r²SCAN predicts that Co on Ta's site in Ta3N5 (Cmcm) (on the 4c site with 6 N neighbours at a mean 2.08 Å) has a r$_{min}$(Co–N), charge state q = +3 of 1.96 Å, a Δr(Co) from the lattice site, q = +3 of 0.32 Å, a r$_{min}$(Co–N), charge state q = +2 of 1.77 Å, a Δr(Co) from the lattice site, q = +2 of 0.58 Å, a r$_{min}$(Co–N), charge state q = -3 of 1.99 Å and a Δr(Co) from the lattice site, q = -3 of 0.12 Å.